Crystal, Space group, Case, Theory, Remark, Result
cubic Y2PdAg, Fm-3m, -, PBEsol, -, elastic stiffness c44 33.20 GPa; νH 0.346; polycrystalline longitudinal elastic wave velocity vl 4.127 km s⁻¹; transverse acoustic velocity vT in polycrystalline form 2.004 km s⁻¹; elastic Debye temperature θD 239.9 K
hexagonal Ni8AgSn3, P-6m2, -, PBEsol, -, volume per atom 13.2 Å³ per atom
tetragonal UIn, P4/mmm, -, PBEsol, doubtful, magnetization M 0.86 Bohr magnetons per atom
trigonal K2ZnCoH6, P-3m1, -, PBEsol, -, enthalpy of formation -0.22 eV atom⁻¹
rhombohedral Sc4NiAu2Ga, R-3m, -, SG4, -, DOS within ~0.2 eV of EF 0.683 states/eV per atom
tetragonal CaLiSb2, I4/mmm, -, optB88-vdW, -, calculated band gap 0.00 eV
monoclinic FeS2I, C2/m, (001)-plane biaxial strain: +4.5%, PBEsol, -, volume per atom 20.7 Å³ per atom
rhombohedral In3Al4P4As3, R3m, -, GFN1-xTB (tight binding), -, volume per atom 23.6 Å³ per atom